Calculated properties

Substitutional Ge on the C site at the 30° Shockley partial dislocation in C in Fd-3m, no. 227 (Burgers vector 1/6⟨112⟩, line along ⟨110⟩, glide plane (111), core structure: glide set, with its core atoms paired along the line, one defect per 10.1 Å of line) was studied in r2SCAN meta-GGA, where its distance from Ge to its nearest atom (in the bulk, charge 0) equals 1.77 Å, its Löwdin charge of Ge (in the bulk, charge 0) equals 1.05 e and its relaxation volume (in the bulk, charge 0) equals 11.0 Å³. an extra Ge atom in amorphous La2O3 (charge +3, mean over cells' lowest sites) was studied in r2SCAN meta-GGA (remark: this method missed its lab check; a learned potential made the glass; an electronic state is unsure), where its distance from Ge to its nearest atom equals 1.77 Å. Within r2SCAN meta-GGA, substitutional Ge on the As site at the B-core 30° Shockley partial in BAs in F-43m, no. 216 (Burgers vector 1/6⟨112⟩, line along ⟨110⟩, glide plane (111), core structure: glide set, with its core atoms paired along the line, one defect per 13.5 Å of line) is found to have a distance from Ge to its nearest atom (in the bulk, charge -1) of 2.07 Å and a Löwdin charge of Ge (in the bulk, charge -1) of 0.41 e.